formula & space group & functional & remark & magnetic moment [μB per atom] \\
\hline
Fe$_5$Ni$_6$Ga & C2/m & HSE12s & - & 1.70 \\
VMnIrNi & Pmmm & r²SCAN & doubtful & 0.61 \\